* Mg2Ga2Al3 [C2/m], Si substituting for Ga, 1 in 8: PBEsol substitution energy 0.19 eV
* KNa2VO4 [I-42m], Ba substituting for Na, 1 in 8: SOGGA (remark: doubtful: it includes the strain energy of another functional's geometry) substitution energy -0.12 eV
* In6Se5S [P3m1], P substituting for S, 1 in 4: rVV10 (remark: doubtful) substitution energy 1.72 eV
* Bi2O2Te (bismuth oxytelluride) [I4/mmm], tin atom occupying a bismuth lattice site, 1 in 10: PET-MAD-S 1.6 (machine-learned potential) substitution energy 0.07 eV
* In3N2As [P3m1], tin atom occupying an indium lattice site (site 1 of 6), 1 in 18: LDA (remark: doubtful: it includes the strain energy of another functional's geometry) substitution energy 0.29 eV
* PbZnSe2 [P63mc], Ag substituting for Pb, 1 in 8: LDA (remark: doubtful: it includes the strain energy of another functional's geometry) substitution energy 1.76 eV
* Te4O9 [R-3], niobium atom occupying a tellurium lattice site (6-fold site), 1 in 8: r²SCAN (remark: doubtful: it includes the strain energy of another functional's geometry) substitution energy -4.99 eV
* BiAuOSe [P21], tellurium atom occupying a selenium lattice site (site 1 of 2), 1 in 8: HSE06 (remark: doubtful: it includes the strain energy of another functional's geometry) substitution energy 0.29 eV
* MoNb2Ta5C8 [C2/m], tungsten atom occupying a niobium lattice site, 1 in 4: GAM (remark: doubtful: it includes the strain energy of another functional's geometry) substitution energy 1.58 eV
* Sb4Te3 [C2/m], molybdenum atom occupying an antimony lattice site (site 4 of 4), 1 in 24: optB86b-vdW (remark: doubtful: it includes the strain energy of another functional's geometry) substitution energy 1.17 eV
* GaV2C MAX phase, iridium atom occupying a gallium lattice site, 1 in 8: HSE06 substitution energy 0.19 eV
* Al2Ga4P3As3 [Pm], lead atom occupying an aluminum lattice site (next to 2 As and 2 P), 1 in 4: PBEsol substitution energy 2.24 eV